DFT results

Crystal; Space group; Method; Remark; Result
KFeCl₄; Pnna; r2SCAN+U+rVV10; -; "distance to the convex hull 0.0 meV atom⁻¹; crystallographic density Dx 2.35 g/cc"
Fe₅Ga; Cmmm; DFT (r2SCAN); -; "unscreened Drude ħω_p 5.63 eV; lowest principal unscreened plasma frequency 5.51 eV; lowest bulk plasmon energy 16.60 eV; negative of the ratio of the real to the imaginary part of the permittivity at 633 nm 0.19; solar absorptance αs (opaque) 37 %; daylight transmittance of a 10 nm film 27 %"
Rb₃Hg₂NiCl₉; P-3m1; r2SCAN+U+rVV10; -; "⟨V_Bader⟩(Rb) 28.7 Å3; ⟨V_Bader⟩(Hg) 18.6 Å3; ⟨V_Bader⟩(Ni) 10.2 Å3; ⟨V_Bader⟩(Cl) 29.5 Å3"
Sc₄TiAl; Cmmm; DFT (r2SCAN); -; formation enthalpy -0.12 eV/atom
GdMnO₃; Pnma; hybrid DFT (HSE06); -; "maximum absolute local magnetic moment on Gd (atomic-sphere integration) 6.87 Bohr magnetons; maximum absolute local magnetic moment on Mn (atomic-sphere integration) 3.33 Bohr magnetons"
RhPt₃Ge₂; Pmc2₁; DFT (r2SCAN); -; calculated band gap including spin-orbit coupling 0.00 eV
Rb₂CdCr₂O₈·2H₂O; P-1; DFT (r2SCAN); -; "C45 -3.9 GPa; C46 0.2 GPa; C56 0.7 GPa"
VOF₂; Cc; r2SCAN+U; -; "absolute value of the nuclear quadrupole coupling constant of oxygen 0.536 MHz; highest O NQR frequency 0.160 MHz"
La₃Pd₅; Cmcm; DFT (r2SCAN); -; "interband ε2 at 0.5 eV 61; interband ε2 at 0.75 eV 48; interband ε2 at 1 eV 30; interband ε2 at 1.25 eV 23; interband ε2 at 1.5 eV 17; interband ε2 at 2 eV 16"
Rb₃DyTa₂O₈; P-3m1; DFT (r2SCAN); -; VB1–VB2 splitting 0.00 eV
HfVAs; Pnma; DFT (r2SCAN); -; density of states at the Fermi level with spin-orbit coupling 0.37 per eV per atom
Li₁₂Mo₅O₁₇; P-1; r2SCAN+U; -; "⟨V_Bader⟩(Li) 2.9 Å3; ⟨V_Bader⟩(Mo) 9.9 Å3; ⟨V_Bader⟩(O) 13.5 Å3"
PdGa12Al6; R-3; DFT (r2SCAN); -; "nearest-neighbour bond length d(Pd–Ga) 2.57 Å; nearest-neighbour bond length d(Ga–Al) 2.63 Å"
ordered Ba₀.₅Ca₀.₅Sb₂; Pm; r2SCAN+rVV10; metallic, and in good metals electrons carry most of the heat; "B/G 1.83; longitudinal sound velocity vL 3.31 km s⁻¹; shear wave velocity 1.86 km s⁻¹; average acoustic velocity 2.07 km s⁻¹; Debye temperature 194 K; minimum lattice thermal conductivity 0.39 W/(m·K)"
Li₂CoGeO₄; Pc; r2SCAN+U; -; "number of electrons in occupied 3d states per Co atom 7.2; band center ε_3d − E_VBM of occupied Co states -2.37 eV; number of electrons in occupied 4s states per Ge atom 0.5; band center ε_4s − E_VBM of occupied Ge states -7.42 eV; number of electrons in occupied 4p states per Ge atom 1.0; band center ε_4p − E_VBM of occupied Ge states -4.65 eV"
CaSc₃Au₄; R-3m; DFT (r2SCAN); -; "reflectance dip wavelength 510 nm; minimum reflectance of the dip 30 %"